We ran r2SCAN on the point defect N_S in ordered Hg0.5Cd0.5S0.5Te0.5 in R3m (1/7 substitution) and found that its substitutional energy is 3.6 eV.
We ran PBEsol on In3Al3GaP2As5 in Cm and found that its CBM effective mass is 0.07 m_e.
When the point defect I_Te (site 1 of 2) in Sn5Te6 (tin telluride) in C2/m (1/18 substitution) is calculated with HSE06, the substitutional energy is -0.6 eV.
We ran LDA on Ti3TaGa2C2 (titanium tantalum gallium carbide) in P3m1 and found that its electronic density of states near the Fermi level (within about 0.2 eV) is 0.380 states/eV per atom.
We ran r2SCAN on the point defect Va_Ag^{0} in Ba2SrAg2 intermetallic in P4/mbm (30-atom supercell) and found that its electronic density of states near the Fermi level (within about 0.4 eV) is 0.796 states/eV per atom.
When the point defect Zn_Cr in chromium antimony triselenide in Pnma (1/8 substitution) is calculated with r2SCAN+rVV10 (remark: doubtful: it includes the strain energy of another functional's geometry), the substitutional energy is 1.5 eV.
When the (100) surface of Nb2Pd intermetallic in I4/mcm (6.3 Å slab) is calculated with r2SCAN, the electronic density of states near the Fermi level (within about 0.2 eV) is 1.138 states/eV per atom.
When Sc2IrPt intermetallic in P4/mmm is calculated with r2SCAN, the mean atomic volume is 17 A^3/atom.
When the point defect Ga_i^{0} in In6GaN7 (indium gallium nitride) in Imm2 (supercell size: 28 atoms, reference: pure elements) is calculated with r2SCAN, the formation enthalpy is 4.4 eV.
We ran SCAN+rVV10 on the (001) surface of GeO2 in C2/m (10.5 Å film) (remark: doubtful: it includes the strain energy of another functional's geometry) and found that its E_surf is 0.9 J/m².
We ran BEEF-vdW on the (100) surface of V5GaAl2 intermetallic in I4/mmm (7.3 Å slab) and found that its computed energy gap is 0.0 eV.
When the point defect Va_W^{0} in WRuNi2 intermetallic in P4/mmm (32-atom supercell) is calculated with r2SCAN, the mean radial displacement of the defect's first coordination shell (positive outward) is -0.007 Å and the displacement d_max of the most displaced host atom is 0.057 Å.